[Au(OH)4]⁻ dissolved in water (square-planar coordination, spin singlet) was studied in B3LYP-D4/C-PCM with no outer waters, where its Au–OOH distance equals 2.002 Å.